rhombohedral Pd3Au3Te8 (#166) was studied in r²SCAN+rVV10, where its first-neighbor distance r(Au–Te) equals 2.69 Å and its first-neighbor distance r(Pd–Te) equals 2.70 Å. monoclinic ScTiSe3 (#12) was studied in r²SCAN, where its Sc 3d contribution to N(EF) in states per eV per Sc atom equals 0.097, its Ti 3d contribution to N(EF) in states per eV per Ti atom equals 0.61 and its Se 4p contribution to N(EF) in states per eV per Se atom equals 0.035. Within r²SCAN, tetragonal WPt12In3 (#123) is found to have a volume per atom of 16.0 Å^3/atom. Ca5Ta4O15 (P-3c1) was studied in r²SCAN, where its single-crystal elastic constant C11 equals 276 GPa, its single-crystal elastic constant C12 equals 107 GPa, its single-crystal elastic constant C13 equals 100 GPa, its single-crystal elastic constant C33 equals 228 GPa, its single-crystal elastic constant C44 equals 64.2 GPa and its single-crystal elastic constant C14 equals 4.2 GPa. monoclinic Sr3Ta2O8 (#15) was studied in r²SCAN, where its E_above_hull equals 68 meV/atom, its cohesive energy Ec equals 6.63 eV atom⁻¹, its mass density equals 6.29 g/cm³ and its ΔEf with SOC equals -3.238 eV atom⁻¹. orthorhombic Mg5Pd6Pt (#71) was studied in r²SCAN, where its unscreened Drude plasma energy equals 4.97 eV, its smallest principal Drude plasma energy ħω_p equals 4.34 eV, its negative of the ratio of the real to the imaginary part of the permittivity at 633 nm equals 0.52, its αs (opaque sample) equals 34 %, its T_vis of a 10 nm film equals 28 % and its width of the photon-energy range with hyperbolic dispersion equals 0.00 eV. tetragonal FePtAu2 (#99) was studied in r²SCAN, where its abs. cross section per particle volume (small sphere in water, 400–700 nm) equals 16 μm²/μm³ and its abs. cross section per particle volume (small sphere in water, 700–1350 nm) equals 4.3 μm²/μm³. orthorhombic KAgNpTe3 (#63) was studied in r²SCAN+rVV10, where its magnitude of the spin contribution to the neptunium magnetic moment in the presence of SOC equals 3.18 μ_B.